{"formula": "Sn-doped GaAs (F-43m, 6.9×10²⁰ cm⁻³, 3.12% of Ga sites substituted)", "case": "neutral dopants on a regular lattice, r2SCAN cell of the dopant-free crystal, SOC off", "xc": "r²SCAN", "remark": "not checked against measurements", "dopant scattering potential for electrons (rms matrix element times cell volume, between states 0.96 Å⁻¹ apart and 0.42 eV from the band edge) [eV Å³]": 44}
{"formula": "GaN (space group P6_3mc) doped with 6.1×10²⁰ cm⁻³ of S replacing 1.39% of the N atoms", "case": "neutral dopants on a regular lattice, r2SCAN cell of the dopant-free crystal, SOC off", "xc": "TASK on r2SCAN geometries", "remark": "not checked against measurements", "dopant scattering potential for electrons (rms matrix element times cell volume, between states 0.40 Å⁻¹ apart and 0.65 eV from the band edge) [eV Å³]": 74}